Simulation summary

## hexagonal Ba3Ca3Au2Si (barium calcium gold silicide) [P-62m]
r2SCAN meta-GGA results
ΔEf: -0.5 eV atom⁻¹